First-principles data

* Al on In's site with added F near the interface of amorphous HfO2 on amorphous In2O3, 3.0 Å into the amorphous In2O3 from interface 1: HSE06 hybrid DFT (remark: one site in one model; not checked against measurements) EB, positive when bound, relative to interstitial F 5.8 Å deep in amorphous In₂O₃, EF = E_VBM of amorphous In₂O₃ 0.44 eV, EB, positive when bound, relative to interstitial F 5.8 Å deep in amorphous In₂O₃, EF at the centre of the amorphous In₂O₃ gap 0.44 eV
* hexagonal TaSi₂ [P6₂22], free-standing 0.78 nm thick (10-11) film, 20 atomic layers, both faces Si-terminated and cut 0.67 Å above the next Si layer: RPBE on rescaled r2SCAN geometries (remark: this method missed its lab check on elements' work functions) workfunction ϕ 4.91 eV
* bcc W asymmetric Σ27 35.4° (1 4̄ 1)/(1̄1 4̄ 5) grain boundary with interstitial O, site ranked 63 of 88 from the most stable by a learned potential, 0.78 solute atoms per nm²: LAK + Landauer transport (remark: the same calculation in r2SCAN missed its lab check on pure metals' clean boundaries) solute-induced increase in specific grain boundary resistance 0.255 fΩ m², RA 1.91 fΩ m², mean probability of electron backscattering into the (1 4̄ 1) grain for incidence from that grain 59.6 %, mean probability of electron backscattering into the (1̄1 4̄ 5) grain for incidence from that grain 58.1 %, G/A (Landauer) 0.3081 ×10¹⁵ S/m²
* amorphous Al₂O₃ surface at a coverage of 7.2 F atoms per nm², C atom (bonded to O and W; one of 6 alike) of intact adsorbed W(CO)6, coverage 0.90 per nm²: PBEsol ΔSCF on r2SCAN+rVV10 geometries (remark: its lab check passed, but had no case like this; one small patch, and a learned potential made the glass; the surface is metastable, as it has a lower form) EB(C 1s) (adsorbate-free surface E_vac = 0, calibrated to one experimental line) 293.70 eV
* gaseous AlBr, name: aluminium monobromide: binary-encounter-Bethe (BEB) theory on G0W0 levels//ωB97X-D3(BJ) (remark: not checked against measurements) electron energy at the peak of the ionisation cross section 52 eV
* gaseous Co(OH)2, name: dihydroxocobalt: binary-encounter-Bethe (BEB) theory on G0W0 levels//ωB97X-D3(BJ) (remark: not checked against measurements) Maxwellian-averaged ionization rate coefficient at an electron temperature of 2 eV 1.4e-16 m³/s, Maxwellian-averaged ionization rate coefficient at an electron temperature of 3 eV 1.3e-15 m³/s, Maxwellian-averaged ionization rate coefficient at an electron temperature of 5 eV 8.8e-15 m³/s, Maxwellian-averaged ionization rate coefficient at an electron temperature of 10 eV 4.8e-14 m³/s
* aqueous Si-O scission with HF₂⁻ as the etching species (SiF₃-OSi(OH)₃ cluster for SiO₂), 2 further explicit waters, etchant at 1 mol/L, associative path: ωB97M-V/SMD//B3LYP-D4 (remark: this method missed its lab check; the vibrations don't confirm a saddle) ΔG‡(TS1) vs. separated reactants (Si–F formation, 25 °C) 8.6 kJ mol⁻¹
* rearranged form of amorphous SiO2 with free OH, then modified (added HCl: 2.8 per nm²), recoil ejection of HCl from the surface, kick along the outward normal to the group HCl as a whole, which has no covalent bonds to the surface and whose Cl lies 1.35 Å below the highest atom, 1.45 nm² cell at 0 K, one trajectory after a recoil of 0.7143 eV: r2SCAN molecular dynamics (remark: a learned potential made the glass) potential energy change ΔV at 26.8 fs along the trajectory 0.04 eV, potential energy change ΔV at 53.8 fs along the trajectory 0.09 eV, potential energy change ΔV at 83.8 fs along the trajectory 0.15 eV, potential energy change ΔV at 115.3 fs along the trajectory 0.23 eV, potential energy change ΔV at 149.8 fs along the trajectory 0.31 eV, potential energy change ΔV at 187.3 fs along the trajectory 0.35 eV
* MFM capacitor at V = 0 (film: Pca21 Hf₀.₅Zr₀.₅O₂ (001), both electrodes: TaN (111) with Ta termination), 8 cation planes thick, ordered alloy, rock-salt TaN strained to fit the film, abrupt single-domain model, polarization counted from cubic fluorite, with 1/2 O added for each outermost cation at its top interface, polarized away from the top interface: TASK on r2SCAN+rVV10 geometries (remark: not checked against measurements; an electrode reconstructed; an electrode reconstructed in the reference capacitor) electron barrier shift ΔΦe at the upper interface (nonstoichiometric minus stoichiometric) -0.32 eV
* non-crystalline Ga-Zn oxide of metal composition Ga:Zn = 1:5, O atom (bonded to 1 Ga and 2 Zn at 1.85 to 1.98 Å), defect-free, quenched sample 5: r2SCAN with semicore states (remark: such values missed their lab check; a learned potential made the glass) ¹⁷O quadrupole coupling constant (C_Q) 5.07 MHz
* reaction NiCl2* + SiH3* → NiCl* + SiH3Cl* on Ni/Si-terminated NiSi(010) (axes b < a < c): r2SCAN+rVV10//rev-vdW-DF2 (remark: this method puts whole depositions too far uphill; a pose with a barely broken bond is lower) reaction energy for separately adsorbed reactants and products -0.02 eV
* model 2 of an amorphous SiO₂ film on amorphous InGaZnO₄, added N atom (bonded to 2 O at 1.20 to 1.26 Å and 1 Zn at 2.01 Å; 1.6 Å into the amorphous InGaZnO4 from the interface) at N on O's site with added H (charge +6; 0.2 Å into the amorphous InGaZnO4 from the interface) in a stack: HSE06 hybrid DFT (remark: one small model of the interface; includes a wider rearrangement of the stack; an unsure alignment) IAO-derived net atomic charge q(N) in the ground state 0.23 e
* pre-abstraction complex for AlH(CH₃)₂ + F → AlH(CH₂)(CH₃) + HF (gas phase), doublet: ωB97X-D3(BJ) C–H separation for the bond that undergoes scission in the reaction 1.09 Å, bond order (Mayer) of the C–H bond broken on going from reactants to products 0.95, F–H distance (bond formed in the reaction) 3.00 Å, Mayer bond order of the F–H bond formed in the reaction 0.00
* HfZrO₄ [Pc], substitutional Sr impurity at the Hf site adjacent to a H interstitial, polar orthorhombic phase, Hf and Zr in alternate (001) planes, charge 0, spin 1/2, about C1 symmetry, nucleus: Zr with 7 O at 2.02 to 2.31 Å, 2.1 Å from the atom with the most spin: HSE06 hybrid DFT (remark: this charge is never the stable one; the isotropic part is numerically unsure by about 3 MHz; the isotropic part lacks core polarization) isotropic hyperfine parameter a for zirconium-91 15.6 MHz
* diamond cubic Si [Fd-3m], Sr on Si's site, charge +1, 1 unpaired electron, Sr relaxed off the site, no free-carrier scattering, 1e20 defects/cm³: PBEsol (partly with r2SCAN force constants) + T-matrix and Boltzmann transport (remark: the same calculation in r2SCAN missed its lab check on dopants that give free carriers; leaves out scattering by the defect's spin or reorientation; rough, as its spin state depends on the k-points; rough, as an atom is too loosely held to be harmonic; rough, as it relaxed to another structure than r2SCAN's; that move may be an artifact of one k-point; sensitive to a small gap between the defect's levels) LTC at 300 K with the defect modelled solely by its mass difference ΔM 77.8 W/(m·K), phonon thermal conductivity at 300 K with defect-induced force-constant changes but no mass difference 34.4 W/(m·K)
* Hf-doped InGaZnO₄ (R3m, 4% of Zn sites, 4.9×10²⁰ cm⁻³), crystal with Ga and Zn in separate layers, periodic array of neutral dopants, at the undoped r2SCAN lattice, no spin-orbit coupling: LAK on r2SCAN geometries (remark: the same calculation in HSE06 missed its lab check) calculated band-gap change ΔEg for jellium electron doping of the pure host to the same carrier concentration 0.012 eV, increase in the optical gap ΔEg,opt (undoped host, equal electron density in jellium) 1.133 eV, m*_opt (undoped host + jellium, same electron concentration) 0.415 m_0, unscreened plasma frequency of the undoped host with the same number of electrons in a jellium background 1.81 eV